Computed values

[HSE] Mg₃Cd₃S₄Te₂ in No. 8, In replacing Mg (In_{Mg}) (site 1 of 3), 1 of 9 replaced: calculated widest gap near the Fermi level = 1.100 eV, calculated gap between filled and empty levels = 0.000 eV
[vdW-DF3-opt1] CuGaSnSe4 in I-4, neutral Ga-on-Sn antisite, 35-atom cell: calculated widest gap near the Fermi level = 0.498 eV, calculated gap between filled and empty levels = 0.000 eV; vs experiment: undoped CuGaSnSe4 (tetragonal): band gap = 1.42 eV